First-principles data

We ran r2SCAN meta-GGA on ordered Cd₀.₆Zn₀.₄S₀.₂Te₀.₈ in Cm, no. 8 (1 GPa) and found that its volume is 29.7 Å³ per atom.
When Pb₃SnTe₄ in C2/m, no. 12 (+0.5% equibiaxial strain in (001)) is calculated with DFT (PBEsol) (remark: doubtful), the electron effective mass is 0.12 electron masses.
When Nb₂BiN₆ in C2/m, no. 12 is calculated with MACE-MPA-0 (machine-learned potential) (remark: doubtful: it relaxed to a cell whose proportions differ from the given one's by over 8%), the bulk modulus is 114 GPa.
When Na₂RbAsF₆ in Fm3̄m, no. 225 is calculated with evGW@r2SCAN, the calculated smallest direct gap is 6.508 eV and the median energy of the optical transitions is 12.83 eV.
When LuTeF in P-1 (on the lattice of InTeF) is calculated with DD-RSH-CAM, the calculated band gap is 3.13 eV.
When GaAl₄N₂As₃ in I4̄m2, no. 119 is calculated with DFT (PBEsol), the shear modulus (Hill average) is 46.33 GPa, the Young's modulus (Hill average) is 120.5 GPa, the elastic constant C11 is 165.2 GPa, the elastic constant C12 is 78.20 GPa, the elastic constant C13 is 81.24 GPa and the elastic constant C33 is 113.2 GPa.
We ran HSE06 hybrid DFT on MgFeRh₄Al₂ in P4/mmm, no. 123 and found that its transverse speed of sound in a polycrystal is 3.675 km/s and its elastic Debye temperature is 510.8 K.
When ScAuLiAl in F4̄3m, no. 216 is calculated with BLYP, the formation energy is -0.71 eV per atom.
We ran HSE06 hybrid DFT on BaLaNO in R3m (-1.6% biaxial strain in the (0001) plane) and found that its volume is 19.3 Å³ per atom.
When B2 NiTi in Pm-3m is calculated with PBEsol+DMFT, the largest lasting moment of a d shell in the paramagnet is 0.209 μB, the largest instantaneous moment of a d shell is 1.651 μB and the mass enhancement of the quasiparticles is 1.302.
When ZrNiCuIn in F4̄3m, no. 216 is calculated with HSE06 hybrid DFT, the density of states within about 0.2 eV of the Fermi level is 0.263 states/eV per atom and the mean Fermi velocity is 5.940 10⁵ m/s.
We ran HSE06 hybrid DFT on Sn7Ge4Si in P3m1 and found that its density of states within about 0.4 eV of the Fermi level is 0.061 states/eV per atom.